Within DFT-HSE06, FeMnCo₂Pt₈ (space group P3̄1m) (remark: doubtful: it includes the strain energy of another functional's geometry) is found to have a formation energy from the elements of -0.4 eV per atom.
Within PET-MAD-S 1.6 (machine-learned potential), Be₂Zn₅S₄Se₃ (space group R3m) is found to have a formation energy from the elements of -1.0 eV per atom.